DFT results

Calculations on YMgScZrO6 (R3) with r2SCAN yield a volume per atom of 12.2 Å³/atom.

Calculations on Sr2YAlO5 (P42/mnm) with r2SCAN yield a volume per atom of 15.1 Å³/atom.

Calculations on As2TeSe2 (R-3m) with r²SCAN+D4 yield a volume per atom of 25.4 Å³/atom.

With r²SCAN+rVV10, we obtain for orthorhombic Ag5S3 (Amm2, orthorhombic) a volume per atom of 19.7 Å³/atom.

Calculations on orthorhombic Ti3SiC (Pnma, orthorhombic) (spin polarisation off) with r2SCAN yield a volume per atom of 13.4 Å³/atom.

With r2SCAN, we obtain for tetragonal Ru2Cu2O5 (P4/mmm, tetragonal) a volume per atom of 13.2 Å³/atom.

With r2SCAN, we obtain for cubic TaLaBa2O6 (Fm-3m, cubic) a volume per atom of 16.4 Å³/atom.

With r²SCAN+rVV10, we obtain for triclinic MoBeO4 (P-1, triclinic) a volume per atom of 13.0 Å³/atom.